Calculated properties

Calculations on Rh deposition on an Rh(211) substrate by thermal ALD with sequential exposures to Rh(C5H7O2)(CO)2 and O2 (doses: 10 Pa for 2 s then 100 Pa for 10 s, with 5 s purges, acac: acetylacetonate) with a mean-field microkinetic model on optB88-vdW//rev-vdW-DF2 (worse than guessing on published processes) (remark: this model missed its lab check; every site acts as a step edge in the model; the precursor already loosens a ligand as it lands; the model has no sink for the precursor's carbon, so any that stays limits growth; saturation is unsure, as dense layers rebuild the surface; self-limited growth) yield a net Rh growth per cycle at 200 °C of 5.2 atoms/nm², a net Rh growth per cycle at 300 °C of 5.3 atoms/nm² and a net Rh growth per cycle at 400 °C of 5.5 atoms/nm².
Calculations on RhSi thermal ALD with sequential RhH(PF3)4 and SiH3Cl pulses on Si-terminated RhSi(011) (MnP-type cell with b < a < c) (doses: 10 Pa for 2 s then 100 Pa for 10 s, with 5 s purges) with a mean-field microkinetic model on rev-vdW-DF2 (worse than guessing on published processes) (remark: this model missed its lab check; growth from the precursor alone may be false; no growth of RhSi; that may be false, as this functional puts deposition too far uphill; not yet steady) yield a net Rh growth per cycle at 400 °C of 0.095 atoms/nm² and a net Si growth per cycle at 400 °C of 0.13 atoms/nm².